At the LDA level, wz-GaN:Li,Hf with 4.17% Li and 8.33% Hf as percentages of all cation sites (stress-free, one quasi-random Ga42Hf4Li2N48 cell) (remark: not checked against measurements) shows an a lattice parameter of 3.186 Å and a c lattice parameter of 5.158 Å.

According to PBEsol, polar Pca2₁ Hf₀.₅Zr₀.₅O₂ containing Er on 6.25% of cation sites together with compensating O-site vacancies on 1.56% of O sites ((111) film at 0% biaxial strain, one quasi-random Hf15Zr15Er2O63 cell) (remark: not checked against measurements) has an a lattice parameter of 5.246 Å, a lattice constant b of 5.050 Å and a c lattice parameter of 5.090 Å.

At the LDA level, planar-constrained hexagonal h-GaN with 6.25% of the cations replaced by B (stress-free, one quasi-random Ga45B3N48 cell) (remark: not checked against measurements) shows an a lattice parameter of 3.208 Å and a c lattice parameter of 4.849 Å.

At the r²SCAN+rVV10 level, NaCl-type MgO (stress-free, space group Fm-3m, pseudocubic axes a ≤ b ≤ c) shows a unit cell parameter a of 4.187 Å, a lattice parameter b of 4.187 Å, a unit cell parameter c of 4.187 Å and a formula unit volume Vfu of 18.35 Å3.

At the PBEsol level, wurtzite GaN containing 8.33 at.% scandium relative to total cations ((0001) film at -2% biaxial strain, one quasi-random Ga44Sc4N48 cell) (remark: not checked against measurements) shows an a lattice parameter of 3.146 Å and a c lattice parameter of 5.261 Å.

According to r²SCAN+rVV10, B1-phase GaN with Zn occupying 25% and Zr occupying 25% of cation sites (stress-free, one quasi-random Ga24Zn12Zr12N48 cell) (remark: not checked against measurements) has an a lattice parameter of 4.368 Å.

At the r²SCAN+rVV10 level, LaScO₃ crystallized in a perovskite lattice (stress-free, space group Pnma, pseudocubic axes a ≤ b ≤ c) shows a unit cell parameter a of 4.036 Å, a lattice parameter b of 4.045 Å, a unit cell parameter c of 4.045 Å and a formula unit volume Vfu of 66.01 Å3.

According to r2SCAN, Sr₁₀Al₄Si₆O [Immm, No. 71] (axes a < b < c) has a unit-cell parameter a of 4.828 Å, a lattice parameter b of 13.343 Å and a unit-cell parameter c of 18.447 Å.

At the r²SCAN+rVV10 level, layered hexagonal (held flat) Al0.75Sc0.25N with Zn on 4.17% of the cation sites and O on 4.17% of the anion sites (stress-free, one quasi-random Al34Sc12Zn2N46O2 cell) (remark: not checked against measurements) shows an a lattice parameter of 3.396 Å and a c lattice parameter of 4.270 Å.

At the PBEsol level, polar Pca2₁ HfO₂ containing Gd on 6.25% of cation sites together with compensating O-site vacancies on 1.56% of O sites ((001) film at 0% biaxial strain, one quasi-random Hf30Gd2O63 cell) (remark: not checked against measurements) shows an a lattice parameter of 5.247 Å, a lattice constant b of 5.036 Å and a c lattice parameter of 5.075 Å.

According to r²SCAN+rVV10, wz-AlN:Mg,Ta with 25% Mg and 12.5% Ta as percentages of all cation sites ((0001) film at +2% biaxial strain, one quasi-random Al30Mg12Ta6N48 cell) (remark: not checked against measurements) has an a lattice parameter of 3.282 Å and a c lattice parameter of 4.940 Å.

According to PBEsol, zinc blende AlN with Dy on 8.33% of the cation sites (stress-free, one quasi-random Al44Dy4N48 cell) (remark: not checked against measurements) has an a lattice parameter of 4.447 Å.

According to PBEsol, Ruddlesden-Popper Sr₂TiO₄ in which potassium occupies 2 of the Sr sites and tantalum occupies 2 of the Ti sites in each 4-formula-unit cell (lowest arrangement found, stress-free, space group Cm, the ideal Ruddlesden-Popper cell's axes a ≤ b) (remark: not checked against measurements; its symmetry isn't settled) has a unit cell parameter a of 3.928 Å, a lattice parameter b of 3.928 Å, a unit cell parameter c of 12.729 Å, a formula unit volume Vfu of 98.22 Å3, an avg. ∠M–X–M (X = anion linking MX₆ octahedra) of 174.4 ° and a maximum deviation of the cell angles from 90° of 0.1 °.

According to r²SCAN+rVV10, wurtzite-type Al₀.₇₅Sc₀.₂₅N containing O at 6.25% of anion sites and charge-balancing cation vacancies at 2.08% of cation sites ((0001) film at 0% biaxial strain, one quasi-random Al35Sc12N45O3 cell) (remark: not checked against measurements) has an a lattice parameter of 3.221 Å and a c lattice parameter of 4.999 Å.

According to r²SCAN+rVV10, rutile-type TiO₂ with 2 substitutional Sc on the Ti sublattice and 1 vacancy on the O sublattice per 8-formula-unit cell (lowest arrangement found, (101) film clamped to the lattice of MoO2, space group P1, the ideal rutile cell's axes) (remark: not checked against measurements) has a unit cell parameter a of 4.620 Å, a lattice parameter b of 4.851 Å, a unit cell parameter c of 3.031 Å, a formula unit volume Vfu of 33.87 Å3 and a maximum deviation of the cell angles from 90° of 3.9 °.

At the r²SCAN+rVV10 level, perovskite CaTiO3 with 1 Y for Ca and 1 Al for Ti in 8 formula units (one quasi-random cell, stress-free, space group P1, pseudocubic axes a ≤ b ≤ c) (remark: not checked against measurements) shows a unit cell parameter a of 3.786 Å, a lattice parameter b of 3.796 Å, a unit cell parameter c of 3.805 Å, a formula unit volume Vfu of 54.67 Å3, an avg. ∠M–X–M (X = anion linking MX₆ octahedra) of 153.9 ° and a maximum deviation of the cell angles from 90° of 1.1 °.